DFT results

Crystal	Symmetry	Case	Theory	Strain normal to the (0001) plane [%]
MoS₃SeTa	P3m1	(0001)-plane biaxial strain: +1.6%	rev-vdW-DF2	-0.617
ordered InGa₀.₅Al₀.₅O₃	P-6m2	(0001)-plane biaxial strain: -4.5%	DFT-PBE	3.861
wurtzite MgTe	P63mc	-1.5% biaxial strain in the (0001) plane	DFT-PBE	1.247
AlBaSi	P-6m2	(0001)-plane biaxial strain: -1.5%	DFT (r2SCAN)	0.763
calcite-type BInO₃	R-3c	(0001)-plane biaxial strain: -1%	DFT-PBEsol	1.260
C₅Hf₂WZr₂	R-3m	(0001)-plane biaxial strain: +0.5%	DFT-PBEsol	-0.329
La₄O₁₂Ti₃	R-3	(0001)-plane biaxial strain: -0.75%	DFT-PBEsol	0.627
smithsonite (CO₃Zn)	-	(0001)-plane biaxial strain: +0.8%	DFT (r2SCAN)	-0.794
ordered GaP₀.₂As₀.₈	R3m	(0001)-plane biaxial strain: -1%	DFT-PBE	0.425
ordered Sn₀.₂₅Si₀.₇₅C	P3m1	(0001)-plane biaxial strain: +2%	DFT-PBEsol	-0.508
CoFeSi	P-3m1	(0001)-plane biaxial strain: +2.4%	DFT-PBE	-1.345
ordered Si₀.₅Ge₀.₅	P-6m2	(0001)-plane biaxial strain: -1.6%	DFT (r2SCAN)	0.449